[SevenNet-l3i5 (machine-learned potential)] ZnCdO2 in P-4m2: Debye temperature derived from elastic moduli = 287.7 K
[HSE06@PBE] rhombohedral Bi2S3 in R-3m, #166, nanosheet, 1 layer: theoretical electronic band gap = 1.7 eV [experiment: bulk Bi2S3 (Pnma): band gap 1.3 eV (298 K)]
[PBE+D3(BJ)] monoclinic SnTi2ZrS8 in Pm, #6, nanosheet, 2 layers: ionization potential = 6.2 eV
[LDA] monoclinic Cu5Ni(010) surface in C2/m, #12, 7.5 Å film: electron work function = 4.8 eV
[MACE-MPA-0 (machine-learned potential)] hexagonal Sn3Si3N8 in P-6, #174, O_N center (next to 3 Si), 1 in 16: substitutional energy = -2.5 eV
[BLYP] tetragonal IrRuO4 in P-421m, #113, Al_Ru center, 1 in 4: substitutional energy = -4.4 eV
[r2SCAN] LiRhAl2 in Fm-3m, neutral Al vacancy, 32-atom cell: density of states within about 0.4 eV of the Fermi energy = 0.356 states/eV per atom
[r2SCAN+SOC] CrB-type NbB, C_B center, 1 in 14: density of states within about 0.4 eV of the Fermi energy = 0.242 states/eV per atom
[PW91] orthorhombic In2AlYN4 in Cmmm, #65: bulk elastic modulus = 165 GPa
[r2SCAN+D3(BJ)] Sb2SSeTe in R3m: lattice constant a = 4.064 Å, cell length c = 29.03 Å, mass density = 5.783 g cm⁻³, avg. NN distance r_NN = 2.852 Å, mean layer spacing = 9.677 Å
[PBEsol] trigonal AlCuAg in P3m1, #156, neutral V_Cu center, 27-atom cell (remark: doubtful: the k-mesh, or the interpolation on it, may be too coarse): density of states within about 0.4 eV of the Fermi energy = 0.314 states/eV per atom
[GFN1-xTB (tight binding)] trigonal Ge3Si2C in P3m1, #156, Bi_Ge center (next to 3 Ge and 1 Si), 1 in 12: density of states within about 0.4 eV of the Fermi energy = 0.211 states/eV per atom
[LDA] trigonal NiPd5(10-10) surface in P-3m1, #164, 9.6 Å film (remark: doubtful: it includes the strain energy of another functional's geometry): surface energy σ = 2.2 J/m^2
[r2SCAN+rVV10] MnPS3 in C2/m (remark: not the ground state): mean layer spacing = 6.475 Å
[AM05] cubic ZrHf3N4 in Pm-3m, #221, O_N center (next to 4 Hf and 2 Zr), 1 in 16: density of states within about 0.4 eV of the Fermi energy = 0.289 states/eV per atom
[rev-vdW-DF2] HfSSe in P3m1, neutral Hf vacancy, under +1.5% of biaxial strain in the (0001) plane, 27-atom cell, from the pure elements (remark: doubtful: it includes the strain energy of another functional's geometry): formation energy = 7.1 eV
[PBEsol] orthorhombic Ti3CN2 in Immm, #71: lattice constant a = 2.992 Å, lattice constant b = 4.227 Å, cell length c = 8.997 Å, mass density = 5.359 g cm⁻³, avg. NN distance r_NN = 2.110 Å, minimum interatomic distance = 2.107 Å
[PBEsol] tetragonal Mo2Zr in I41/amd, #141, Ti_Zr center, under -0.8% of biaxial strain in the (001) plane, 1 in 8: density of states within about 0.4 eV of the Fermi energy = 0.634 states/eV per atom
[SevenNet-l3i5+D3(BJ) (machine-learned potential)] tetragonal Hf2GeSiO8 in I-4, #82: bulk elastic modulus = 235 GPa
[PBE] trigonal Zn2MgO3(11-20) surface in P3m1, #156, 8.2 Å film: ionization potential = 5.6 eV
[PBE+D3] tetragonal SnCuO2 in P4mm, #99 (remark: doubtful: it includes the strain energy of another functional's geometry): E_form = -0.8 eV per atom
[mBJ] B3 BeS, As_S center, 6.25% As: largest on-site spin moment = 0.306 Bohr magnetons
[rigid-ion Morse (force field)] baddeleyite (ZrO2), (010) surface, 5.2 Å film: surface energy σ = 3.8 J/m^2 [experiment: ZrO2 (monoclinic, P21/c): mean surface energy 2.9 J/m² (surface enthalpy, hydrated surface, averaged over facets, calorimetry on nanoparticles)]
[PBEsol] rhombohedral ZrHfCN(11-20) surface in R3m, #160, 4.9 Å film: density of states within about 0.2 eV of the Fermi energy = 0.393 states/eV per atom